Simulation summary

Q: What does r2SCAN+rVV10 on rev-vdW-DF2 geometries give for an ordered monolayer of the carboxylic acid C11H5F17O2 (R-COOH → RCOO* + ½ H2, R = 1H,1H,2H,2H-perfluorodecyl) on Cu(100) (clean surface) (Γ = 2.25 molecules nm⁻², 1/cell) (remark: not checked against measurements)?
A: The reaction energy per molecule (from the uncoated surface and the gas, negative if favourable) is -2.02 eV and the work function of the uncoated surface is 4.65 eV.

Q: What does r2SCAN+rVV10 on rev-vdW-DF2 geometries give for an ordered monolayer of the phosphonic acid C12H27O3P (R-PO(OH)2 → RPO3H* + H*, R = dodecyl, H* on a surface anion) on bare α-Al2O3(0001) (3.41 molecules per nm², 2 per cell) (remark: not checked against measurements; protons moved, so the layer isn't quite the equation's product; includes a rearrangement of the surface)?
A: The reaction energy per molecule (from the uncoated surface and the gas, negative if favourable) is -4.72 eV.